compound & case & functional & remark & result \\
\hline
(2×1)-reconstructed Si(100) carrying one I on every dimer atom & etch step (*Si)2(*SiI)SiI + HI(g) → (*Si)2SiI2 + *SiHI (HI breaking the Si-Si dimer bond), A = 1.18 nm² per surface cell & r2SCAN+rVV10 & this method missed its lab check on barriers; a lower path may exist; includes the strain of a crowded layer & activation barrier (from the adsorbed state) 2.36 eV; transition-state energy (relative to the separated reactants) 2.13 eV; reverse barrier (from an intermediate) 1.01 eV; overall barrier (largest rise from any state to a later one) 2.36 eV \\
amorphous SiO2 with 4.1 OH per nm² & reaction HCOOH → O2CH* + H* (by O-H scission, opening one of the surface's Si-O bonds), 1.45 nm² cell & optB88-vdW//r2SCAN+rVV10 & r2SCAN+rVV10 missed its lab check on barriers; a lower path may exist; one patch of a glass that a learned potential made; the slab has a lower form & activation barrier (from the adsorbed state) 1.18 eV; transition-state energy (relative to the separated reactants) 0.24 eV \\